First-principles data

compound, space group, method, result
RbSrAs, Pnma, r2SCAN+rVV10, volume 35 Å³/atom
Cu2In3Sn, #42, r2SCAN meta-GGA, net moment 0.0 μB/atom